Computed values

formula, space group, case, functional, remark, result
TaPd5Zn4, P4/mmm, "(110) surface plane, 6.0-Å-thick slab", vdW-DF2, -, E_vac − E_F 4.77 eV
PbFCl-type CeOCl, P4/nmm, "(100) surface plane, 6.0-Å-thick slab", DFT (PBEsol), -, mean NN distance 2.493 angstrom; film thickness (nucleus to nucleus) 4.003 angstrom; smallest interatomic separation 2.224 angstrom
Y5Co2Cu, Fmmm, -, MS-B86bl, -, mean density of states in a window of roughly ±0.4 eV centred on E_F 1.029 states/eV per atom
BeHgGeSe4, I-4, "neutral germanium on the beryllium site (Ge(Be)), 35 atoms/cell", HSE06 hybrid DFT, doubtful, theoretical largest gap near E_F 0.884 eV
Ag3Cu4, I4/mmm, "(100) surface plane, 4.2-Å-thick slab", r2SCAN meta-GGA, -, surface energy γ 1.39 J m-2
Pt2Si, P31m, "Pb substituting for Si (9-fold site), 1 in 9", r2SCAN+SOC, -, mean density of states in a window of roughly ±0.4 eV centred on E_F 0.192 states/eV per atom
TiMnIrZn, F-43m, "(110) surface, 6.3 Å film", DFT (PBEsol), doubtful, E_vac − E_F 4.69 eV
K2ZrF6, C2/c, -, DFT-LDA, doubtful: it includes the strain energy of another functional's geometry, formation energy per atom -3.64 eV atom⁻¹
ZnMoF6, R-3, -, r2SCAN meta-GGA, -, cell length a 5.084 angstrom; lattice parameter c 14.08 angstrom; calculated density 4.351 g/cm³; mean NN distance 1.969 angstrom; smallest interatomic separation 1.961 angstrom
MgNi2In, P6_3/mmc, "(10-10) surface plane, 7.4-Å-thick slab", PET-OMat-S (machine-learned potential), -, surface energy γ 1.51 J m-2
Ti6Ir5, Cmmm, -, PET-OMat-S (machine-learned potential), without LO-TO splitting, highest phonon wavenumber at q = 0 (without LO–TO splitting) 316 cm^-1
MnFe7, I4/mmm, -, MACE-MPA-0 (machine-learned potential), -, atomic volume 11.7 Å³/atom
Sn3TeSe8, R-3m, "atomically thin sheet, thickness of 2 layers", rVV10, -, ionisation energy 5.81 eV
KSrBrI2, Cmcm, -, HSE06 hybrid DFT, -, theoretical largest gap near E_F 4.831 eV; theoretical HOMO-LUMO gap 4.831 eV
Y4Ni2Si3Ge, Cm, -, DFT (PBEsol), -, mean interatomic distance between silicon and its 2 nearest neighbouring atoms 2.404 angstrom; mean interatomic distance between germanium and its 2 nearest neighbouring atoms 2.402 angstrom
YPt4Ge, Pmma, "(001) surface plane, 6.8-Å-thick slab", DFT (PBEsol), -, E_vac − E_F 3.70 eV